r²SCAN run on monoclinic NiSrBa2O4 [C2/c, No. 15] finished: ω_max(Γ) of the simulation cell = 622.5 cm^-1, maximum spin magnetic moment on a single atom = 1.371 μ_B, enthalpy of mixing ΔH_mix from the R-3c end members Ba3NiO4 and Sr3NiO4 = 18.12 meV per atom
HSE06 run on cubic AlCoMn2 [F-43m, No. 216], -0.5% [001] uniaxial strain finished: volume per atom = 13.2 Å³/atom
MACE-MPA-0+D3(BJ) (machine-learned potential) run on trigonal ordered Al0.5Ga0.5SiO3 [P31m, No. 157] finished: heat of formation = -2.63 eV atom⁻¹
PBEsol run on trigonal Sn2CaSe3 [P-3m1, No. 164] finished: lattice parameter a = 4.204 Å, lattice constant c = 10.37 Å, mass density = 5.379 g/cm³, average distance from each atom to its closest neighbor = 2.966 Å